Simulation summary

Q: What does r2SCAN give for an O atom (bonded to 3 In and 1 Ga; 3.06 Å from the defect) at an O vacancy (charge 0; the missing O was bonded to 2 In and 1 Ga; nearest metals Ga at 1.8 Å, In at 2.1 Å, In at 2.6 Å, In at 3.1 Å and In at 3.2 Å) in amorphous InGaZnO_x (In/Ga/Zn molar ratio 10/1/1) (remark: not checked against measurements; a learned potential made the glass; it may ionize in a larger cell; with the core hole its sign may differ)?
A: The O 1s binding energy shift without final-state effects, relative to the O average in the defect-free film is 0.33 eV and the O 1s binding energy shift without final-state effects, relative to the same atom in the absence of the defect is 0.10 eV.

Q: What does rev-vdW-DF2//r2SCAN+rVV10 give for the reaction aniline → NHPh* + H* (by N-H scission) on bare Rh(111) (0.99 nm² cell) (remark: not checked against measurements; its electronic state is in doubt; r2SCAN+rVV10's magnetism here may be an artefact)?
A: The adsorbed-product state energy with respect to the isolated reactants (with annealing of the surface) is -2.53 eV.

Q: What does HSE06 on r2SCAN geometries give for an O atom (bonded to 2 In, 1 Ga and 1 Zn; 3.26 Å from the defect) at an O vacancy (charge 0; the missing O was bonded to 3 In and 1 Ga; nearest metals In at 1.9 Å, In at 2.0 Å, In at 2.5 Å, Ga at 2.5 Å and Ga at 2.9 Å) in amorphous InGaZnO₄ (remark: such values missed their lab check; a learned potential made the glass)?
A: The nuclear quadrupole coupling constant C_Q of ¹⁷O is -3.00 MHz.

Q: What does HSE06 give for wurtzite-structure GaN with 41.7% of its cation sites occupied by Lu (zero pressure, one Ga₂₈Lu₂₀N₄₈ SQS, single-domain state) (remark: not checked against measurements)?
A: The piezoelectric tensor component e33 is 1.83 C/m², the piezoelectric tensor component e31 is -0.56 C/m², the piezoelectric tensor component e15 is -0.26 C/m² and the e31,f piezoelectric coefficient of a substrate-clamped film is -1.67 C/m².

Task: estimate the HSE06 result for tetragonal (P42/nmc) Hf₀.₅Zr₀.₅O₂ co-doped with La on 3.12% and Al on 3.12% of the cation sites, with compensating vacancies on 1.56% of the O sites (no applied stress, one SQS realization with cell contents Hf₁₅Zr₁₅LaAlO₆₃) (remark: not checked against measurements; the tetragonal cell is distorted, and is tetragonal only on average).
Answer: theoretical electronic band gap (counting any defect levels) 5.65 eV

Task: estimate the PBEsol ΔSCF on r2SCAN+rVV10 geometries result for an N atom (bonded to 3 C, and to Mo of the surface; one of 2 alike) of intact adsorbed 1,3-dimethylimidazol-2-ylidene on adsorbate-free Mo(110) (θ = 0.89 nm⁻²) (remark: its lab check passed, but had no case like this).
Answer: N 1s binding energy (referenced to the Fermi level, calibrated to one measured line) 400.27 eV

Q: What does PBEsol give for the band of the Si-N stretch of NH2 bonded to Si (mixed with the motion of the slab's own bonds; 2 modes per cell) at the reacting site before the step N-H* + Hf(MeCp)2Me(OMe) → N-Hf(MeCp)2(OMe)* + CH4 on (0001) surface of β-Si₃N₄ bearing 6.0 NH₂ and 6.0 NH per square nanometer (simulation cell of 1.5 nm²)?
A: The average bond length for the stretching mode is 1.732 Å.

Q: What does RPBE on rescaled rev-vdW-DF2 geometries give for a single P_Ru defect on a site 3.9 Å under the stepped (101̄5) surface of Ru (remark: the same calculation in rev-vdW-DF2 missed its lab check on pure metals)?
A: The reaction energy of P-for-Ru substitution by PH₃ gas, with 3/2 H₂(g) and solid Ru as by-products is 0.67 eV.

Task: estimate the rev-vdW-DF2 on r2SCAN+rVV10 geometries result for the reaction Si-CH3 + NH3 → Si-NH2 + CH4 of one molecule with one Si-CH3 bond in organosilicate glass (SiCOH) with CH3/Si = 1/3 (Si₃₀C₁₀O₅₅H₃₀ model) (averaged over 3 representative bonds) (remark: the same calculation in r2SCAN+rVV10 missed its lab check on reaction energies; the glass is a bond-switching model).
Answer: reaction energy (relative to the gas-phase molecule and pristine glass, by-product in the gas phase, negative if exothermic) -0.61 eV

Q: What does LC-ωPBE-D3(BJ)/SMD//B3LYP-D4 give for the aqueous oxidation of the Si-H bond of Si(OSiH3)3-H (a cluster model of silicon's native oxide) by HOCl (3 further explicit waters, etchant at 1 mol/L, multistep oxidation) (remark: this method missed its lab check; in ωB97M-V/SMD it lies below a neighboring minimum, so is no barrier from that side)?
A: The Gibbs free energy of the first transition state (Si-O bond formation and H transfer) relative to the separated reactants at 25 °C is 65.6 kJ/mol.

Task: estimate the r2SCAN molecular dynamics result for the Si knock-on in silicon (Si) (Fd3̄m, cubic) (one simulation of a primary knock-on atom with 4 bonds to silicon, 0 K cell of 144 atoms, launched with 15.7 eV roughly 3° off [211] and 22° from head-on toward a bonded neighbor, launch line passing 0.9 Å from the silicon atom 2.2 Å ahead).
Answer: PKA kinetic energy at t = 37.19 fs 0.92 eV, PKA kinetic energy at t = 55.62 fs 0.74 eV and PKA kinetic energy at t = 83.08 fs 0.53 eV

Task: estimate the r2SCAN result for polar orthorhombic (Pca2_1) Hf₀.₅Zr₀.₅O₂, V on 12.5% of cation sites, compensating cation vacancies on 3.12% of cation sites (no applied stress, one SQS realization with cell contents Zr₁₄Hf₁₃V₄O₆₄) (remark: not checked against measurements; the polar phase is strongly distorted).
Answer: mean high-frequency relative permittivity 5.07

Q: What does r2SCAN+rVV10 give for the band of the symmetric N-H stretch of NH2 bonded to Si (4 modes per cell) at the reacting site after the step N-H* + HfCl4 → N-HfCl3* + HCl on NH₂-terminated α-cristobalite SiO₂(101) (4.9 NH₂/nm²) (simulation cell of 1.6 nm²) (remark: such values missed their lab check in r2SCAN+rVV10; one of several forms of this termination; the product may have lower forms)?
A: The harmonic wavenumber of the lowest mode in the band is 3466 cm-1, the position of the band's highest-lying mode in the harmonic approximation is 3488 cm-1, the harmonic IR band position for out-of-plane polarization is 3474 cm-1 and the harmonic wavenumber for an electric field parallel to the surface is 3468 cm-1.

Q: What does r2SCAN with HSE06 band edges + a polaron self-interaction correction give for Ga on the Y site (Ga_Y) in YAl₃N₄ (Cm, monoclinic) (ordered alloy) (remark: a charge may not be stable; such peaks were too low in GaN)?
A: The PL band maximum ħω_max for radiative capture of a CBM electron in charge state +1 is 2.48 eV.

Task: estimate the r2SCAN+rVV10 result for a free-standing (110) film of 2 cation layers cut from non-polar orthorhombic (Pbcn) HfO2 (indexed on a 4.9 × 5.7 × 5.2 Å cell, bare) (remark: not checked against measurements).
Answer: mean d(M–O_2c) at the surface 1.97 Å, Bader partial charge averaged over surface oxygen atoms bridging 2 cations -1.24 e, mean d(M–O_3c) at the surface 2.08 Å and Bader partial charge averaged over surface oxygen atoms bridging 3 cations -1.34 e

Task: estimate the rev-vdW-DF2 result for a parallel bilayer of HfS2 on GaS in AbbA BcA stacking (sites lettered from the bottom, anions in capitals, strained to a common lattice) (remark: not checked against measurements).
Answer: valence-band maximum (VBM) vs. vacuum above the slab -6.334 eV and conduction band minimum relative to the top vacuum level -5.367 eV

Q: What does ωB97M-V/C-PCM//B3LYP-D4 with no outer waters give for the formation of the neutral complex [Mg(C₂O₄)(H₂O)₄] from [Mg(H₂O)₆]²⁺ and C₂O₄²⁻ with release of 2 H₂O in aqueous solution (ligand, in any protonation state: oxalate) (remark: the same calculation in ωB97M-V/SMD missed its lab check)?
A: The log10 of the complex formation constant at 25 °C is 17.7.

Q: What does B2GP-PLYP-D3(BJ)//ωB97X-D3(BJ) give for the gas-phase dissociative electron attachment e⁻ + OsH2 → OsH⁻ + H (remark: not checked against measurements; a ground state's spin is unsure; spin-contaminated)?
A: The thermochemical onset at 0 K is 1.96 eV.

Task: estimate the ωB97X-D3(BJ) result for gaseous CrO⁻ (sextet, anion of: chromium monoxide) (remark: a ground state's spin is unsure).
Answer: vibrational zero-point energy 0.052 eV and vibrational constant ω_e 845 cm-1

Task: estimate the HSE06+rVV10 on r2SCAN+rVV10 geometries result for one Ga atom on free-standing monolayer GaSe with one Se vacancy in the upper face (remark: not checked against measurements; may not be converged; a trap on the path costs more to leave).
Answer: E_a for penetration of the sheet from above, from the landing site 2.40 eV and E_b(bottom→top) through the sheet, referenced to the landing site 2.10 eV

Task: estimate the PBEsol result for one Mg atom replacing Hf in the TiN(111)/o-Hf₀.₅Zr₀.₅O₂/TiN(111) structure with 5.6 added O per nm² (3.0 Å from the outermost electrode plane at interface 1, site bonded to 7 O, 6.3×10¹³ cm⁻²) (remark: one site in one model).
Answer: defect-to-electrode electron transfer (Bader charge analysis) -0.72 and Bader effective charge of the Mg atom (negative = electrons gained) 1.74 e

Task: estimate the r2SCAN result for interstitial N at the coincidence interface of tetragonal WSi2(110) with Ta-terminated WC-type TaN(0001) (one solute atom per 0.71 nm², matched at 4:9 surface cells, rotated by 0.2°, TaN strained by 3.1% and 2.3%) (remark: not checked against measurements; an idealized interface, with no sites tried inside the TaN).
Answer: energy of the solute at its most stable segregation site minus that at an interstitial site in bulk WSi₂ -4.54 eV

Q: What does rev-vdW-DF2 give for a 5-layer stack of BN in Ab Ba Ac Ba Ab stacking (stacking written from the bottom layer up, anion sites capitalized) (remark: not checked against measurements)?
A: The valence-band maximum (VBM) vs. vacuum above the slab is -6.038 eV and the conduction band minimum relative to the top vacuum level is -1.760 eV.

Task: estimate the ωB97X-D3(BJ) result for the silylation channel of the gas-phase VOCl₃ + Si₂H₆ reaction leading to VO(SiH₃)Cl₂ + SiH₃Cl.
Answer: first reactant's reacting V–Cl bond length 2.12 Å, first-reactant Mayer bond order for the V–Cl bond that undergoes reaction 1.12, Hirshfeld charge of V in the first reactant 0.45 e, length of the Si-Si bond of the second reactant that undergoes reaction 2.33 Å, Si-Si Mayer bond order (reacting bond, second reactant) 0.95 and q_Hirshfeld(Si) at the reaction site in reactant 2 0.2 e

Q: What does r2SCAN+rVV10 give for the reaction C=C + HF → C(F)-CH of one molecule with one C=C bond in hydrogenated amorphous carbon (a-C:H) with 36% H (modelled as C96H54) (at one 1.35 Å bond picked as typical, with the attacked C bonded to 3 C, and the double bond's other C to 1 H and 2 C at angles of 120° and 124° to the bond, with the molecule beside it, before it reacts) (remark: the glass is a bond-switching model)?
A: The attacked-C Bader charge is 0.07 e, the Bader charge of the double bond's other C is -0.11 e, the QTAIM charge of the molecule's F atom is -0.80 e and the net Bader charge on the transferring H is 0.76 e.

Q: What does r2SCAN+rVV10 give for a wurtzite-phase AlN (0001) layer between two grounded Co-terminated CoAl (001) contacts (8-cation-plane slab, CoAl in the CsCl structure epitaxially strained to the slab, atomically abrupt contacts, no domain walls) (remark: not checked against measurements)?
A: The electric field in the film perpendicular to the interfaces (positive in the polarisation direction) is -3.6 MV/cm.

Q: What does HSE06 on r2SCAN geometries give for an O atom (bonded to 1 In, 1 Ga and 2 Zn; 2.82 Å from the defect) at an O vacancy holding two H (charge 0; as two H on metals; the missing O was bonded to 2 In and 2 Zn; nearest metals Zn at 1.8 Å, In at 2.2 Å, In at 2.4 Å, Zn at 3.0 Å and Ga at 3.4 Å) in amorphous InGaZnO_x (In/Ga/Zn molar ratio 1/1/2) (remark: such values missed their lab check; a learned potential made the glass)?
A: The nuclear quadrupole coupling constant C_Q of ¹⁷O is -3.24 MHz.

Q: What does r2SCAN-D4//ωB97X-D3(BJ) give for the reaction SiH(NH₂)₂(g) + e⁻ → Si(NH₂)₂⁺(g) + H⁻(g) + e⁻ (remark: not checked against measurements)?
A: The thermochemical onset at 0 K is 9.20 eV.

Task: estimate the rev-vdW-DF2//r2SCAN+rVV10 result for the reaction Zr(HCOO)2* + 2 F* → Zr vacancy + ZrF2(HCOO)2(g) at a top Zr atom (originally bonded to 6 F) on (100) crystal plane of beta-phase ZrF₄, as a surface (cell area 1.54 nm²) (remark: not checked against measurements).
Answer: energy change on desorption of the etch product 3.37 eV

Q: What does transition-state theory on optB88-vdW//r2SCAN+rVV10 (no better than guessing on published processes) give for the initial uptake of dichlorobis(cyclopentadienyl)hafnium after the inhibitor (dimethylamino)trimethylsilane (100 Pa; a layer with a one-molecule gap in each cell wherever it stays) on bare Cu(111) as against amorphous HfO₂ with 6.7 × 10¹⁴ OH/cm² (10 Pa precursor partial pressure) (remark: r2SCAN+rVV10 missed its lab check on sticking probabilities; first steps on ideal surfaces, not a film's selectivity; one patch of a glass that a learned potential made; the limits are for a further step that takes 1 s or no time; this approach missed its lab check on selectivity; uptake on Cu(111) may be too high; uptake on HfO2 is rough)?
A: The lower limit of log10 of the uptake-rate ratio Cu(111)/HfO₂ at 150 °C is -9.2, the lower limit of log10 of the uptake-rate ratio Cu(111)/HfO₂ at 250 °C is -3.4, the upper limit of log10(R_Cu(111)/R_HfO₂) for uptake at 150 °C is 6.0 and the upper limit of log10(R_Cu(111)/R_HfO₂) for uptake at 250 °C is 4.7.

Q: What does PBEsol on r2SCAN+rVV10 geometries give for a slab model of the orthorhombic Pca21 Hf₀.₅Zr₀.₅O₂ (100) surface (free-standing, 2 cation layers) ([001] polar axis, Hf and Zr on alternating atomic planes, H₂O adsorbed on both surfaces at 2 per 26 Å² each) (remark: not checked against measurements; sensitive to the arrangement of H)?
A: The vacuum-level shift on going from the negatively to the positively polarised face is -0.16 eV.

Task: estimate the DD-r2SCAN result for Mo on Ga's site in wurtzite GaN (P63mc) (net spin 1 μB at charge +2 and 2 μB at charge +1) (remark: such barriers missed their lab check, and real ones can be far lower).
Answer: classical barrier for electron capture at charge state +2 (configuration-coordinate diagram) 1.18 eV, Marcus-theory energy barrier to electron capture, initial charge +2 1.08 eV and Marcus barrier for valence-band hole capture by the +1 charge state 0.20 eV